GeRuSe₄ (Cmmm, no. 65), 2 GPa | GGA-PBE | distance from ruthenium to the furthest atom in its first coordination sphere 2.485 Å | volume change -2.887 %
NdCoGa₃ (Pm3̄m, no. 221) | GGA-PBE | a 6.449 Å
MnSe (Pmc2₁, no. 26), uniaxial [100] strain of -3% | LDA | distance from selenium to the furthest atom in its first coordination sphere 2.410 Å | average transverse strain 1.069 %
TiSnS₃Se (P3m1, no. 156) | PBE+D3(BJ) | c44 12.36 GPa | polycrystalline Poisson's ratio ν (Hill average) 0.232
ordered NbAs₀.₅P₀.₅ (Imm2, no. 44), +1% (100) biaxial strain | PBE+SOC | electronic density of states near the Fermi level (within about 0.2 eV) 0.180 states/eV per atom
Sn2Ge2Se3Te3 (Cm) | GGA-PBE | electronic density of states near the Fermi level (within about 0.2 eV) 0.402 states/eV per atom
ZrVN₂ (P6̄m2, no. 187) | MACE-MPA-0 (machine-learned potential) | c44 93.66 GPa | polycrystalline Poisson's ratio ν (Hill average) 0.270 | v_L (polycrystal) 7.369 km s⁻¹ | transverse elastic wave velocity in the polycrystal 4.134 km s⁻¹ | Debye temperature derived from elastic moduli 628.3 K
KNbO₃ (Pm3̄m, no. 221), +1.5% (001) biaxial strain | GW (G0W0@PBEsol) | calculated band-gap energy 2.47 eV
Al3InAs4 (P-43m), -0.5% uniaxial strain along [110] | PBE+D3 | calculated lowest direct band-gap energy E_dir 1.287 eV
Tl₂Te₅ (I4/m, no. 87) | GGA-PBE | bulk modulus K 11 GPa
In₂AlBN₄ (Cm, no. 8) | GGA-PBE (remark: doubtful) | hole effective mass m_h* harmonically averaged over directions 1.277 m_e
In₂Ga₃P₃As₂ (Cm, no. 8) | GGA-PBE | v_L (polycrystal) 4.905 km s⁻¹ | transverse elastic wave velocity in the polycrystal 2.841 km s⁻¹ | Debye temperature derived from elastic moduli 323.9 K
Mg₄VN₄ (P4̄3m, no. 215), -1.2% (110) biaxial strain | optB88-vdW | electronic density of states near the Fermi level (within about 0.2 eV) 0.314 states/eV per atom | spin polarization around the Fermi energy 99.92 % | maximum local spin moment 0.982 μ_B
VSn2S5Se (P3m1), -0.8% uniaxial strain along [1-100] | rev-vdW-DF2 | a 3.565 Å | unit-cell edge length c 17.59 Å | mass per unit volume 4.502 g/cc | average nearest-neighbor distance 2.523 Å | distance from tin to the closest atom in its first coordination shell 2.558 Å | distance from tin to the furthest atom in its first coordination sphere 2.569 Å
HfWN₂ (P6̄m2, no. 187), +3% strain along [11̄00], no Poisson relaxation | r²SCAN | electronic density of states near the Fermi level (within about 0.2 eV) 0.322 states/eV per atom | total energy per atom referenced to zero strain 11.04 meV atom⁻¹ | uniaxial stress (+ tensile, − compressive) 10.46 GPa
RbYS₂ (R3̄m, no. 166) | GGA-PBEsol (remark: without LO-TO splitting) | highest optical phonon frequency at Γ 269 cm-1
theta-Al₂Cu (I4/mcm, no. 140) | GGA-PBEsol (remark: doubtful: the k-mesh, or the interpolation on it, may be too coarse) | electronic density of states near the Fermi level (within about 0.2 eV) 0.340 states/eV per atom
KLaFeTaO₆ (P4mm, no. 99) | GGA-PBEsol (remark: not the ground state) | volume per atom 12.2 A^3/atom
MoReS3Se (Pm) | r²SCAN | electronic density of states near the Fermi level (within about 0.4 eV) 0.397 states/eV per atom
CoNi₃Ge₂Si₂ (Pm, no. 6), +0.5% (001) biaxial strain | SevenNet-l3i5 (machine-learned potential) | volume per atom 12.8 A^3/atom
YAg₃C (Pm3̄m, no. 221) | LDA | volume per atom 16.4 A^3/atom
ScPb2TaO6 (Amm2), +3.6% biaxial strain in the (010) plane | HSE | calculated lowest direct band-gap energy E_dir 4.093 eV
RuCuAl₄ (P4/mmm, no. 123), [100]–[001] shear strain: +4.5% | GGA-PBEsol | electronic density of states near the Fermi level (within about 0.2 eV) 0.345 states/eV per atom | total energy per atom referenced to zero strain 4.662 meV atom⁻¹ | shear stress τ 2.042 GPa
WVO4 (Pnc2) | SevenNet-0 (machine-learned potential) | volume per atom 11.5 A^3/atom